Task: estimate the r²SCAN result for Cd₂O₈PaPu (space group #65).
Answer: average volume per atom 14.3 Å³ per atom

Task: estimate the r2SCAN+U result for PbUF6 (space group Fm-3m).
Answer: theoretical electronic band gap 2.13 eV

Q: What does r²SCAN give for PbRhTeO6 (space group P-31c)?
A: The energy above the ground-state hull is 19 meV atom⁻¹, the cohesive energy per atom is 4.16 eV atom⁻¹, the crystal density is 6.98 g cm⁻³ and the ΔHf (incl. SOC) is -1.050 eV atom⁻¹.

Task: estimate the r²SCAN result for Al₂Ba₃Si₂ (space group #71).
Answer: per-atom electron population of the occupied Ba(5p) states 6.0, centroid of the occupied Ba 5p PDOS (EF = 0) -13.93 eV, per-atom electron population of the occupied Al(3p) states 2.6, centroid of the occupied Al 3p PDOS (EF = 0) -2.48 eV, per-atom electron population of the occupied Si(3p) states 3.8 and centroid of the occupied Si 3p PDOS (EF = 0) -1.78 eV